Simulation summary

At the r2SCAN+rVV10 level, (di-sec-butylamino)silane adsorbed on bare Cu(111) (molecularly adsorbed at 1.14 per nm²) shows a d_min(Si_ads-Cu_surf) of 2.35 Å, a d_min(H_ads-Cu_surf) of 1.61 Å, a largest adsorption-induced change in Si-H bond length of 0.185 Å, a largest adsorption-induced change in Si-N bond length of 0.031 Å and a largest adsorption-induced change in C-N bond length of 0.016 Å.